First-principles data

With r²SCAN, we obtain for ScMg₃Ag₂ (No. 26) a mean Bader charge on scandium atoms of 1.39 e, a mean Bader charge on magnesium atoms of 1.41 e and a mean Bader charge on silver atoms of -2.81 e.
With r2SCAN shifted to the HSE06 gap, we obtain for Gd₂Ti₄O₁₁ (No. 15) a photon energy at which the direct absorption coefficient reaches 1 μm⁻¹ of 4.89 eV, a theoretical energy difference ΔE (absorption onset minus band gap) of 0.01 eV, a photon energy at which the direct absorption coefficient reaches 10 μm⁻¹ of 5.00 eV, a direct absorption coefficient at 589 nm of 0.00 per μm and a theoretical maximum power conversion efficiency of a 0.5 μm thick solar cell from direct absorption of 0.0 %.